ScHfV2O6 [P1] | r²SCAN+U | energy offset ΔE to the next same-spin valence band 0.06 eV
Cr2Se3S [P3m1] | r²SCAN+rVV10 | energy offset ΔE to the next same-spin valence band 0.00 eV
CsTiI3 [C2/c] | r²SCAN+U+rVV10 | energy offset ΔE to the next same-spin valence band 0.00 eV
Co2(SeO3)F2 [Pnma] | r²SCAN+U | energy offset ΔE to the next same-spin valence band 0.00 eV
TlInPaBr6 [P-31c] | r²SCAN+rVV10 | energy offset ΔE to the next same-spin valence band 0.00 eV | ΔE to VB top of opposite spin 1.18 eV
LiFe(SeO4)2 [C2/m] | r²SCAN+U | energy offset ΔE to the next same-spin valence band 0.18 eV
BaGdAgTe2Se [Cmcm] | r²SCAN+rVV10 | energy offset ΔE to the next same-spin valence band 0.01 eV
Rb2NaUF8 [I-4m2] | r²SCAN+U | energy offset ΔE to the next same-spin valence band 1.97 eV | ΔE to VB top of opposite spin 2.04 eV